When TiI4* dissociation to TiI3* + I* on the TiN(100) surface exposing both N and Ti is calculated with r2SCAN+rVV10//rev-vdW-DF2 (remark: this method puts whole depositions too far uphill; an adsorbed state has a lower form, perhaps behind a barrier), the reaction energy E_rxn, non-interacting separate adsorbates is -1.43 eV.
When the reaction HF(g) → HF(surface, split or whole) on hydroxylated monoclinic HfO2(-111), with 2.3 terminal OH and 2.3 bridging OH per nm², after adsorbing 3.1 HF per nm² (1.31 nm² cell) is calculated with RPA@PBEsol//r2SCAN+rVV10 (remark: not checked against measurements), the avg. reaction energy, zero to current coverage is -1.65 eV.
When bis(ethylcyclopentadienyl)ruthenium adsorbed on a full inhibitor layer of acetic acid (bound by AcOH → C2H3O2* + ½ H2; 6.7 per nm²) on bare Cu(111) (1.48 nm² cell) is calculated with transition-state theory on optB88-vdW//r2SCAN+rVV10 (remark: not checked against measurements; with estimated vibrations), the lg(k_des/s⁻¹), molecular desorption, T = 150 °C is 11.7 and the lg(k_des/s⁻¹), molecular desorption, T = 250 °C is 13.0.
When Sb on Be's site in wurtzite BeO (P63mc) is calculated with r²SCAN, the antimony Bader net charge at a total defect charge of +3 is 3.00 e, the antimony Bader net charge at a total defect charge of +2 is 2.42 e, the antimony Bader net charge at a total defect charge of +1 is 1.98 e, the antimony Bader net charge at a total defect charge of 0 is 1.36 e, the antimony Bader net charge at a total defect charge of -1 is 0.70 e and the antimony Bader net charge at a total defect charge of -2 is 0.10 e.
When N2H4/RuAl(110), clean surface (molecularly adsorbed at 1.00 per nm²) is calculated with r2SCAN+rVV10, the net Bader charge of the adsorbate is 0.16 e and the change in surface work function due to the adsorbate is -1.45 eV.
When the point defect V_N in orthorhombic Si2N2O (Cmc21, no. 36) (lowest-energy configuration for each charge state) is calculated with DD-r2SCAN (remark: not checked against measurements), the minimum eigenvalue of the elastic dipole tensor P(q = +1), electron chemical potential at the VBM (positive for a defect that expands the host) is -12.0 eV, the median eigenvalue of Pij for q = +1 and EF = Ev (positive = lattice expansion) is -7.5 eV and the most positive principal value of the elastic dipole tensor for charge state +1, Fermi level pinned at the VBM (positive for an expansive defect) is -3.1 eV.
When a surface Mo atom (bonded to 10 Mo, and to O and N of the adsorbate; level with the adsorbate-free surface's top heavy atom) beside intact adsorbed NO on bare Mo(110) (coverage 0.89 per nm²) is calculated with r2SCAN on r2SCAN+rVV10 geometries, the ground-state Bader charge of Mo is 0.41 e and the net Bader charge of the core-ionized molybdenum atom, core-hole charge included is -0.03 e.
We ran transition-state theory on CCSD(T)//PBE0-D3(BJ) on the gas-phase reaction In(tBu)Cl2 → InHCl2 + Me2C=CH2 (remark: not checked against measurements) and found that its log10 k_uni (s⁻¹) in the high-pressure limit at 200 °C is -11.3, its log10 k_uni (s⁻¹) in the high-pressure limit at 300 °C is -7.1 and its log10 k_uni (s⁻¹) in the high-pressure limit at 400 °C is -4.1.